Computed values

4H-SiC, F_C–V_C pair, both on k sites of C, spin moment 1 μB in charge state +2 and 0 μB in charge state +1, metastable in charge state +1 | HISS (remark: such values missed their lab check) | vertical emission energy if radiative (electron capture at charge +2) 1.42 eV | vertical photoionization energy (electron release from charge +1) 2.56 eV | vertical emission energy if radiative (hole capture at charge +1) 1.12 eV | vertical photoionization energy (hole release from charge +2) 2.26 eV
monoclinic HfO2 (space group P21/c), Ti on Hf's site next to interstitial H, net spin 1 μB at charge 0 and 0 μB at charge -1, in a metastable form at charge 0 | r2SCAN meta-GGA (remark: one charge is never the lowest (negative U); the host also self-traps holes; such energies were too low in their lab check) | vertical emission energy if radiative (hole capture at charge -1) 0.57 eV
monoclinic ZrO2 (space group P21/c), interstitial Zr, net spin 0 μB at charge 0 and 1 μB at charge -1, in a metastable form at charge 0 | r2SCAN meta-GGA (remark: the host also self-traps holes; such energies were too low in their lab check) | vertical emission energy if radiative (hole capture at charge -1) 3.46 eV
alpha-GaN, Mg_Ga–V_Ga pair, total magnetic moment 0 μB for q = 0 and 1 μB for q = -1, metastable configuration at q = -1 | DD-r2SCAN (remark: a lower electronic state was found; such values missed their lab check) | vertical emission energy if radiative (electron capture at charge 0) 0.62 eV | vertical photoionization energy (electron release from charge -1) 2.73 eV | vertical emission energy if radiative (hole capture at charge -1) 0.96 eV | vertical photoionization energy (hole release from charge 0) 3.07 eV
alpha-quartz SiO2, Tc_Si center, total magnetic moment 1 μB for q = +2 and 2 μB for q = +1 | HISS (remark: such values missed their lab check) | vertical emission energy if radiative (electron capture at charge +2) 6.74 eV | vertical photoionization energy (hole release from charge +2) 2.24 eV